Compound & Space group & Method & ε$_s$ \\
\hline
zirconium orthogermanate & I-4m2 & DFT-PBEsol & 13.2 \\